Computed values

ordered LaCuGe0.5Sn0.5(11-20) surface in #187, slab thickness = 8.8 Å by r2SCAN → average nearest-neighbor distance 2.671 Å, distance between the top and bottom atomic planes of the slab 7.186 Å, shortest nearest-neighbor distance 2.440 Å
Si6C5Ge in #115, neutral C-on-Si antisite (C_Si) (site 1 of 3), supercell size: 48 atoms by r2SCAN (remark: doubtful: the cells may differ in a second way, such as a distortion that only some of them made, so their differences needn't come from the stated change) → mean outward displacement of first-shell atoms from the defect site -0.092 Å, maximum change in position of a host atom 0.496 Å
GaAlNAs in Pmn21, (100) surface, 8.7 Å film by PBEsol+D3 (remark: doubtful: it includes the strain energy of another functional's geometry) → γ_surf 0.93 J m-2
MgY2Te4(001) surface in #12, slab thickness = 13.1 Å by HISS → computed E_g^dir 0.898 eV
Pt2NiCuAl6 in #8 by PBEsol (remark: without LO-TO splitting) → top zone-centre optical mode 413 1/cm
ZrMoN(100) surface in #129, slab thickness = 4.8 Å by PBEsol → DOS near E_F (about ±0.2 eV) 0.979 states/eV per atom
NbRuGe(11-20) surface in #187, slab thickness = 8.5 Å by HSE12 → DOS near E_F (about ±0.2 eV) 0.548 states/eV per atom
Ag5Ge2O6 in #162 by SG4 → DOS near E_F (about ±0.4 eV) 0.136 states/eV per atom
Mo4InGeC2 in P-6m2 by vdW-DF3-opt2 → DOS near E_F (about ±0.4 eV) 0.597 states/eV per atom
La2Cu6P3(10-10) surface in #189, slab thickness = 6.2 Å by r2SCAN+SOC → vacuum work function 2.72 eV
MnIr2Ni6(001) surface in #2, slab thickness = 5.4 Å by r2SCAN+rVV10 (remark: not the ground state) → computed band gap 0.00 eV
PtSi2 in Fm-3m, Zn substituting for Pt, 1 in 16 by r2SCAN+SOC → substitution energy E_sub 3.78 eV
NbRhPt3, (001) film, ~8 Å thick ({110} of the parent tetragonal lattice), outermost Nb replaced by Ti by PBEsol → vacuum work function 5.01 eV
ZrTiAs(100) surface in #139, slab thickness = 3.7 Å by r2SCAN → average nearest-neighbor distance 2.681 Å, distance between the top and bottom atomic planes of the slab 2.355 Å, shortest nearest-neighbor distance 2.650 Å
TlCdSb, (010) film, ~10 Å thick, outermost Tl replaced by Hg by PBEsol → DOS near E_F (about ±0.2 eV) 0.431 states/eV per atom
ordered Cs0.2Rb0.8I in #166 by PBEsol → lowest ω_opt(Γ) (< 0 if imaginary) 23.15 1/cm